Computed values

1. β-CSi, Bi dopant on a C site (BiC), q = +1, n_def = 1 × 10²⁰ cm⁻³, no scattering by free carriers: PBEsol (partly with r2SCAN force constants) + T-matrix and Boltzmann transport (remark: the same calculation in r2SCAN missed its lab check on dopants that give free carriers; the defect's scattering is probably a little low) avg. phonon-defect relaxation rate 1/τ_def (f = 2 THz) 14 ns⁻¹, avg. phonon-defect relaxation rate 1/τ_def (f = 3 THz) 1100 ns⁻¹, avg. phonon-defect relaxation rate 1/τ_def (f = 4 THz) 75 ns⁻¹, avg. phonon-defect relaxation rate 1/τ_def (f = 6 THz) 53 ns⁻¹, avg. phonon-defect relaxation rate 1/τ_def (f = 8 THz) 140 ns⁻¹, avg. phonon-defect relaxation rate 1/τ_def (f = 12 THz) 130 ns⁻¹
2. β-Ga2O3 [C2/m], Hf on Ga's site, octahedral Ga site, charge +1, no free-carrier scattering, 1e20 defects/cm³: r2SCAN + T-matrix and Boltzmann transport (remark: this method missed its lab check on dopants that give free carriers; the defect's scattering is probably a little low; the longest shear waves are probably too slow) avg. phonon-defect relaxation rate 1/τ_def (f = 1 THz) 0.40 ns⁻¹